compound & space group & functional & net moment [μB/atom] \\
\hline
CuLuSe$_2$ & Pnma & r²SCAN+D4 & 0.00 \\
Cd$_6$Cs$_2$As$_5$ & Imm2 & r²SCAN & 0.00 \\
Na$_5$CN$_2$ & R$\bar{3}$m & r²SCAN & 0.00 \\
CuPdNa$_2$H$_6$ & Fm$\bar{3}$m & PBEsol & 0.00 \\